Simulation summary

Task: estimate the r2SCAN meta-GGA result for the (111) surface of K in Im-3m (12.2 Å film).
Answer: density of states within about 0.2 eV of the Fermi energy 0.721 states/eV per atom